Computed values

| compound | symmetry | theory | magnetization M [μ_B/atom] |
|---|---|---|---|
| Zr<sub>3</sub>MoS<sub>4</sub>Se<sub>2</sub>Te<sub>2</sub> | #1 | HSE06+D3(BJ) | 0.17 |
| Co<sub>2</sub>Pt<sub>3</sub>Cu intermetallic | #123 | DFT (PBEsol) | 0.79 |